Simulation summary

OH-terminated α-cristobalite SiO2(101) with 4.9 single Si-OH groups per nm², band of the O-H stretch of weakly hydrogen-bonded OH bonded to Al and Si (one mode per cell) at the reacting site before the step Al-O-H* + Hf(NMe2)4 → Al-O-Hf(NMe2)3* + HNMe2 (earlier: AlMe3 monomer binds at O-H and loses Me as CH4, then H2O replaces the grafted group's Me with OH, releasing CH4 (twice)), A_cell = 1.6 nm² | rev-vdW-DF2 (remark: such values missed their lab check in r2SCAN+rVV10) | band position (harmonic approximation) 3426 cm⁻¹
Si3N4 (amorphous, surface NH2: 4.3 nm⁻², surface NH: 4.3 nm⁻²), band of the antisymmetric Si-N stretch of N bonded to three Si (mixed with the skeletal bend at Si bonded to four N and Si; one mode per cell) at the reacting site after the step N-H* + SiMe3(NMe2) → N-SiMe3* + HNMe2, A_cell = 1.2 nm² | r2SCAN+rVV10 (remark: such values missed their lab check in r2SCAN+rVV10; one small patch, and a learned potential made the glass; the product may have lower forms) | band position (harmonic approximation) 1092 cm⁻¹ | harmonic wavenumber after deuteration (H → D) 1092 cm⁻¹
hydroxyl-covered monoclinic ZrO2(001) with 7.5 bridged OH groups per nm², band of the bend of OH bonded to two Zr (mixed with the symmetric Zr-O stretch of OH bonded to two Zr; antisymmetric Zr-O stretch of OH bonded to two Zr; the 4th highest in wavenumber of 4 such; one mode per cell) at the reacting site before the step O-H* + SiMe3(NMe2) → O-SiMe3* + HNMe2, A_cell = 1.1 nm² | DFT (PBEsol) (remark: such values missed their lab check in r2SCAN+rVV10; less sure, as it couples to atoms that were held) | band position (harmonic approximation) 481 cm⁻¹
amorphous InGaZnO4 surface carrying 6.9 × 10¹⁴ OH/cm², band of the bend of OH bonded to Ga and Ti (the higher in wavenumber of 2 such; one mode per cell) at the reacting site after the step O-H* + TiCl4 → O-TiCl3* + HCl, A_cell = 1.2 nm² | DFT (PBEsol) (remark: such values missed their lab check in r2SCAN+rVV10; one small patch, and a learned potential made the glass; the product may have lower forms) | band position (harmonic approximation) 858 cm⁻¹
clean Si(100)-p(2×2) with buckled dimers, band of the bend of CH bonded to two C and Hf (mixed with the C-C stretch of CH bonded to two C and Hf; antisymmetric deformation of CH3 bonded to N; the highest in wavenumber of 6 such; 2 modes per cell) at the reacting site after the step HfCp(NMe2)3 → Hf(C5H5)(NMe2)2* + NMe2*, A_cell = 1.2 nm² | DFT (PBEsol) (remark: the product may have lower forms) | intensity-weighted ⟨ν̃_harm⟩ 1429 cm⁻¹
bare W(110), band of the skeletal bend at C bonded to O and three W (mixed with the W-C stretch of C bonded to O and three W; skeletal bend at W bonded to C, O and 10 W; one mode per cell) at the reacting site after the step Ru(dmbd)(CO)3 → Ru(dmbd)(CO)2* + CO* (dmbd = 2,3-dimethylbutadiene), 1.1 nm² cell | r2SCAN+rVV10 (remark: such values missed their lab check in r2SCAN+rVV10; the product may have lower forms) | band position (harmonic approximation) 345 cm⁻¹ | harmonic wavenumber after deuteration (H → D) 344 cm⁻¹
ZrSiO4 (I41/amd), F on O's site next to interstitial H, charge 0, C1 symmetry, local vibrational mode: the highest of 4, mainly a stretch of Si-H | RPBE at r2SCAN's lattice | harmonic wavenumber ν̃ 2283 cm⁻¹
bare Ru(0001), gain peak (mostly the antisymmetric deformation of CH3 bonded to N) in the infrared difference spectrum (after less before, reacting groups only, field normal to the surface, 20 cm-1 line width) of the step NMe2* → MeN=CH2* + H* (earlier: NMe2 is adsorbed alone), 1.0 nm² cell | r2SCAN+rVV10 (remark: such values missed their lab check in r2SCAN+rVV10; the product may have lower forms) | band position (harmonic approximation) 1464 cm⁻¹
hydroxylated wurtzite ZnO(0001) (5.6 bridging OH/nm²), gain peak (mostly the bend of OH bonded to Hf and Zn) in the infrared difference spectrum (after less before, reacting groups only, field normal to the surface, 20 cm-1 line width) of the step O-H* + HfCl4 → O-HfCl3* + HCl, A_cell = 1.1 nm² | r2SCAN+rVV10 (remark: such values missed their lab check in r2SCAN+rVV10; the slab has an unscreened polarization field; the product may have lower forms) | band position (harmonic approximation) 1301 cm⁻¹
cubic O3Y2 (#206), (H_i + Ge_Y) complex, charge +2, C1 symmetry, local vibrational mode: the 2nd highest of 3 found about its light atoms, a bend or wag of H across its bond to O | HSE06 at r2SCAN's lattice | harmonic wavenumber ν̃ 988 cm⁻¹
bare InP(110), band of the torsion of CH3 bonded to N (mixed with the skeletal bend at N bonded to two C and In; skeletal bend at In bonded to N and three P; one mode per cell) at the reacting site after the step SiMe3(NMe2) → SiMe3* + NMe2*, 1.5 nm² cell | r2SCAN+rVV10 (remark: the product may have lower forms) | band position (harmonic approximation) 314 cm⁻¹
4H-SiC (P63mc), B on Si's site next to Mg on Si's site, 4H polytype, charge -1, C1 symmetry, local vibrational mode: the highest of 3, mostly of atoms other than the defect's B, in a phonon gap | RPBE at r2SCAN's lattice (remark: its lab check passed, but had no case like this; the ground state's spin is unsure) | harmonic wavenumber ν̃ 714 cm⁻¹